Computed values

MoMnPt6 (P4/mmm, #123)
functional: r²SCAN
μ0M: 0.55 T
spin polarization at the Fermi level: 24 %

MnSn4Te5 (I4, #79)
functional: HSE
calculated band gap Eg: 0.41 eV

KHgCo2Cl8 (P-1, #2)
functional: r²SCAN+U+rVV10
magnetization M: 0.00 μB/atom

Bi2Cu2ScO4Se2 (I4/mmm, #139)
functional: r²SCAN+rVV10
CIELAB lightness: 56
color coordinate a*: -4
CIE 1976 b* coordinate: -5
CIELAB chroma C*: 7